BaSrTiSnO₆ in No. 216; PBE0 (remark: doubtful: it includes the strain energy of another functional's geometry); energy of mixing from Ba2TiSnO6 and Sr2TiSnO6 in the Fm-3m structure 6.165 meV/atom